| crystal | space group | method | remark | mixing enthalpy with respect to Cmc21 ScTaO4 and Cmc21 InTaO4 [meV per atom] |
|---|---|---|---|---|
| ScInTa2O8 | Cm | LDA | doubtful: it includes the strain energy of another functional's geometry | 13.37 |